Computed values

At the DFT-HSE06 level, B2 RuAl (Pm-3m) (-3% uniaxial strain along [111]) (remark: without LO-TO splitting) shows a highest zone-center phonon of 365 cm⁻¹.